Calculated properties

compound; space group; theory; result
orthorhombic ZnIr₃Y₃; Cmcm, #63; r²SCAN; "intraband plasma frequency 2.75 eV; RMS Fermi velocity 3.33 ×10⁵ m/s; product of electrical resistivity ρ and carrier mean free path λ 23.2 ×10⁻¹⁶ Ω m²; minimum plasma frequency 2.33 eV; ω_p,max 3.08 eV; electrical resistivity times electron mean free path (ρ·λ) for transport along the best axis 18.0 ×10⁻¹⁶ Ω m²"
orthorhombic Sc₂YTe₄; Cmcm, #63; r2SCAN+rVV10; "magnetization 0.014 T; spin polarisation P(E_F) 29 %"